First-principles data

Q: What does r²SCAN + SOC give for valence-band holes in BiIrTe (bismuth iridium telluride) in P213, No. 198 (remark: The undoped crystal's own electrons and holes change the coefficient by 10 μV/K or more up to 10¹⁸ per cm³ at 600 K and up to 10¹⁹ at 900 K, and the second set's often at heavier doping and lower temperature too. Those values hang on the gap, and on giving electrons and holes the same relaxation time. r2SCAN usually makes a gap too narrow. HSE06 gives these bands a gap of 0.86 eV)?
A: The Seebeck coefficient at 300 K (doping 1e+18 per cm³) is 506 μV/K, the Seebeck coefficient at 300 K (doping 1e+19 per cm³) is 311 μV/K, the Seebeck coefficient at 300 K (doping 1e+20 per cm³) is 138 μV/K and the Seebeck coefficient at 300 K (doping 1e+21 per cm³) is 48 μV/K.

Task: estimate the r²SCAN + SOC result for n-type carriers in Ba3Cu2Rb2S10Sb2 in C2/m, No. 12.
Answer: Seebeck coefficient at 300 K (doping 1e+18 per cm³) -608 μV/K, Seebeck coefficient at 300 K (doping 1e+19 per cm³) -410 μV/K, Seebeck coefficient at 300 K (doping 1e+20 per cm³) -218 μV/K and Seebeck coefficient at 300 K (doping 1e+21 per cm³) -61 μV/K

Q: What does r²SCAN + SOC give for electrons in ScV3O9 in C2/c?
A: The Seebeck coefficient at 300 K (doping 1e+18 per cm³) is -571 μV/K, the Seebeck coefficient at 300 K (doping 1e+19 per cm³) is -374 μV/K, the Seebeck coefficient at 300 K (doping 1e+20 per cm³) is -188 μV/K and the Seebeck coefficient at 300 K (doping 1e+21 per cm³) is -57 μV/K.

Q: What does r²SCAN + SOC give for valence-band holes in ordered BaAgSb0.5P0.5 in P-6m2, No. 187 (remark: The undoped crystal's own electrons and holes change the coefficient by 10 μV/K or more up to 10¹⁸ per cm³ at 300 K, up to 10¹⁹ at 600 K and up to 10²⁰ at 900 K, and the second set's often at heavier doping and lower temperature too. Those values hang on the gap, and on giving electrons and holes the same relaxation time. r2SCAN usually makes a gap too narrow. HSE06 gives these bands a gap of 0.38 eV)?
A: The Seebeck coefficient at 300 K (doping 1e+18 per cm³) is 170 μV/K, the Seebeck coefficient at 300 K (doping 1e+19 per cm³) is 118 μV/K and the Seebeck coefficient at 300 K (doping 1e+20 per cm³) is 57 μV/K.

Q: What does r²SCAN + SOC give for electrons in TiSn3O8 in Immm?
A: The Seebeck coefficient at 300 K (doping 1e+18 per cm³) is -552 μV/K, the Seebeck coefficient at 300 K (doping 1e+19 per cm³) is -356 μV/K, the Seebeck coefficient at 300 K (doping 1e+20 per cm³) is -180 μV/K and the Seebeck coefficient at 300 K (doping 1e+21 per cm³) is -72 μV/K.

Q: What does HSE06 + SOC give for n-type carriers in cubic BaSi2?
A: The Seebeck coefficient at 300 K (doping 1e+18 per cm³) is -590 μV/K, the Seebeck coefficient at 300 K (doping 1e+19 per cm³) is -398 μV/K, the Seebeck coefficient at 300 K (doping 1e+20 per cm³) is -208 μV/K and the Seebeck coefficient at 300 K (doping 1e+21 per cm³) is -63 μV/K.

Task: estimate the r²SCAN + SOC result for n-type carriers in Ga2S3 (gallium sulfide) in Cm, No. 8.
Answer: Seebeck coefficient at 300 K (doping 1e+18 per cm³) -400 μV/K, Seebeck coefficient at 300 K (doping 1e+19 per cm³) -221 μV/K, Seebeck coefficient at 300 K (doping 1e+20 per cm³) -115 μV/K and Seebeck coefficient at 300 K (doping 1e+21 per cm³) -37 μV/K

Task: estimate the r²SCAN + SOC result for n-type carriers in LuCuO2 (lutetium copper oxide) in R-3m, No. 166.
Answer: Seebeck coefficient at 300 K (doping 1e+18 per cm³) -452 μV/K, Seebeck coefficient at 300 K (doping 1e+19 per cm³) -258 μV/K, Seebeck coefficient at 300 K (doping 1e+20 per cm³) -99 μV/K and Seebeck coefficient at 300 K (doping 1e+21 per cm³) -56 μV/K

Q: What does HSE06 + SOC give for n-type carriers in Hg3BeSe4 (mercury beryllium selenide) in I-42m, No. 121?
A: The Seebeck coefficient at 300 K (doping 1e+18 per cm³) is -174 μV/K and the Seebeck coefficient at 300 K (doping 1e+19 per cm³) is -54 μV/K.

Task: estimate the r²SCAN + SOC result for electrons in chalcopyrite MgSiN2 in I-42d.
Answer: Seebeck coefficient at 300 K (doping 1e+18 per cm³) -383 μV/K, Seebeck coefficient at 300 K (doping 1e+19 per cm³) -194 μV/K and Seebeck coefficient at 300 K (doping 1e+20 per cm³) -59 μV/K

Q: What does HSE06 + SOC give for n-type carriers in Sr4PtTi3O12 (strontium platinum titanium oxide) in P4/m, No. 83?
A: The Seebeck coefficient at 300 K (doping 1e+18 per cm³) is -483 μV/K, the Seebeck coefficient at 300 K (doping 1e+19 per cm³) is -286 μV/K, the Seebeck coefficient at 300 K (doping 1e+20 per cm³) is -98 μV/K and the Seebeck coefficient at 300 K (doping 1e+21 per cm³) is -35 μV/K.

Task: estimate the r²SCAN + SOC result for n-type carriers in YTaO4 (yttrium tantalum oxide) in P21/c, No. 14.
Answer: Seebeck coefficient at 300 K (doping 1e+18 per cm³) -698 μV/K, Seebeck coefficient at 300 K (doping 1e+19 per cm³) -500 μV/K, Seebeck coefficient at 300 K (doping 1e+20 per cm³) -303 μV/K and Seebeck coefficient at 300 K (doping 1e+21 per cm³) -119 μV/K

Q: What does r²SCAN + SOC give for n-type carriers in Heusler AlNbRu2 (remark: The undoped crystal's own electrons and holes change the coefficient by 10 μV/K or more up to 10²⁰ per cm³ at 300 K, up to 10²⁰ at 600 K and up to 10²⁰ at 900 K, and the second set's often at heavier doping and lower temperature too. Those values, of which some even have their sign reversed, hang on the overlap, and on giving electrons and holes the same relaxation time. HSE06 gives these bands a gap of 0.19 eV)?
A: The Seebeck coefficient at 300 K (doping 1e+18 per cm³) is -1 μV/K, the Seebeck coefficient at 300 K (doping 1e+19 per cm³) is -3 μV/K, the Seebeck coefficient at 300 K (doping 1e+20 per cm³) is -20 μV/K and the Seebeck coefficient at 300 K (doping 1e+21 per cm³) is -23 μV/K.

Task: estimate the r²SCAN + SOC result for n-type carriers in CaSc2O4 (calcium scandium oxide) in Pnma, No. 62.
Answer: Seebeck coefficient at 300 K (doping 1e+18 per cm³) -510 μV/K, Seebeck coefficient at 300 K (doping 1e+19 per cm³) -314 μV/K, Seebeck coefficient at 300 K (doping 1e+20 per cm³) -139 μV/K and Seebeck coefficient at 300 K (doping 1e+21 per cm³) -36 μV/K

Q: What does r²SCAN + SOC give for n-type carriers in Zr3Ni3Sb4 (zirconium nickel antimonide) in I-43d, No. 220 (remark: The undoped crystal's own electrons and holes change the coefficient by 10 μV/K or more up to 10¹⁹ per cm³ at 600 K and up to 10¹⁹ at 900 K, and the second set's often at heavier doping and lower temperature too. Those values hang on the gap, and on giving electrons and holes the same relaxation time. HSE06 gives these bands a gap of 0.55 eV)?
A: The Seebeck coefficient at 300 K (doping 1e+18 per cm³) is -458 μV/K, the Seebeck coefficient at 300 K (doping 1e+19 per cm³) is -264 μV/K, the Seebeck coefficient at 300 K (doping 1e+20 per cm³) is -99 μV/K and the Seebeck coefficient at 300 K (doping 1e+21 per cm³) is -29 μV/K.

Task: estimate the r²SCAN + SOC result for n-type carriers in SrTa2N4 (strontium tantalum nitride) in Cmcm, No. 63 (remark: The undoped crystal's own electrons and holes change the coefficient by 10 μV/K or more up to 10¹⁸ per cm³ at 600 K and up to 10¹⁹ at 900 K, and the second set's often at heavier doping and lower temperature too. Those values hang on the gap, and on giving electrons and holes the same relaxation time. r2SCAN usually makes a gap too narrow. HSE06 gives these bands a gap of 1.15 eV).
Answer: Seebeck coefficient at 300 K (doping 1e+18 per cm³) -418 μV/K, Seebeck coefficient at 300 K (doping 1e+19 per cm³) -226 μV/K and Seebeck coefficient at 300 K (doping 1e+20 per cm³) -75 μV/K

Task: estimate the HSE06 + SOC result for valence-band holes in Pb2Se5 (lead selenide) in P1, No. 1.
Answer: Seebeck coefficient at 300 K (doping 1e+18 per cm³) 434 μV/K, Seebeck coefficient at 300 K (doping 1e+19 per cm³) 242 μV/K, Seebeck coefficient at 300 K (doping 1e+20 per cm³) 101 μV/K and Seebeck coefficient at 300 K (doping 1e+21 per cm³) 58 μV/K

Q: What does HSE06 + SOC give for n-type carriers in Ga2MoO6 (gallium molybdenum oxide) in P42/mnm, No. 136?
A: The Seebeck coefficient at 300 K (doping 1e+18 per cm³) is -467 μV/K, the Seebeck coefficient at 300 K (doping 1e+19 per cm³) is -273 μV/K, the Seebeck coefficient at 300 K (doping 1e+20 per cm³) is -106 μV/K and the Seebeck coefficient at 300 K (doping 1e+21 per cm³) is -29 μV/K.

Q: What does r²SCAN + SOC give for electrons in CoAuSe2 in R-3m (remark: The undoped crystal's own electrons and holes change the coefficient by 10 μV/K or more up to 10²⁰ per cm³ at 300 K, up to 10²⁰ at 600 K and up to 10²¹ at 900 K, and the second set's often at heavier doping and lower temperature too. Those values hang on the overlap, and on giving electrons and holes the same relaxation time. r2SCAN can close a real gap. HSE06 gives these bands a gap of 0.36 eV)?
A: The Seebeck coefficient at 300 K (doping 1e+18 per cm³) is -67 μV/K, the Seebeck coefficient at 300 K (doping 1e+19 per cm³) is -68 μV/K, the Seebeck coefficient at 300 K (doping 1e+20 per cm³) is -76 μV/K and the Seebeck coefficient at 300 K (doping 1e+21 per cm³) is -50 μV/K.

Task: estimate the HSE06 + SOC result for valence-band holes in BaF4H2O2Te in Pmn21, No. 31 (remark: The holes are so heavy that they may hop rather than move in bands, which the calculation assumes).
Answer: Seebeck coefficient at 300 K (doping 1e+18 per cm³) 819 μV/K, Seebeck coefficient at 300 K (doping 1e+19 per cm³) 621 μV/K, Seebeck coefficient at 300 K (doping 1e+20 per cm³) 423 μV/K and Seebeck coefficient at 300 K (doping 1e+21 per cm³) 225 μV/K

Q: What does r²SCAN + SOC give for holes in SrAgSF in P4/nmm?
A: The Seebeck coefficient at 300 K (doping 1e+18 per cm³) is 652 μV/K, the Seebeck coefficient at 300 K (doping 1e+19 per cm³) is 453 μV/K, the Seebeck coefficient at 300 K (doping 1e+20 per cm³) is 256 μV/K and the Seebeck coefficient at 300 K (doping 1e+21 per cm³) is 74 μV/K.

Task: estimate the HSE06 + SOC result for valence-band holes in O-form O5P2 (remark: The holes are so heavy that they may hop rather than move in bands, which the calculation assumes).
Answer: Seebeck coefficient at 300 K (doping 1e+18 per cm³) 764 μV/K, Seebeck coefficient at 300 K (doping 1e+19 per cm³) 566 μV/K, Seebeck coefficient at 300 K (doping 1e+20 per cm³) 370 μV/K and Seebeck coefficient at 300 K (doping 1e+21 per cm³) 186 μV/K

Task: estimate the HSE06 + SOC result for valence-band holes in BaCaOSb2Sr2 in I4mm, No. 107.
Answer: Seebeck coefficient at 300 K (doping 1e+18 per cm³) 429 μV/K, Seebeck coefficient at 300 K (doping 1e+19 per cm³) 236 μV/K, Seebeck coefficient at 300 K (doping 1e+20 per cm³) 73 μV/K and Seebeck coefficient at 300 K (doping 1e+21 per cm³) 22 μV/K

Q: What does r²SCAN + SOC give for n-type carriers in Ga4HgP4Se in R3m, No. 160?
A: The Seebeck coefficient at 300 K (doping 1e+18 per cm³) is -230 μV/K, the Seebeck coefficient at 300 K (doping 1e+19 per cm³) is -118 μV/K, the Seebeck coefficient at 300 K (doping 1e+20 per cm³) is -112 μV/K and the Seebeck coefficient at 300 K (doping 1e+21 per cm³) is -45 μV/K.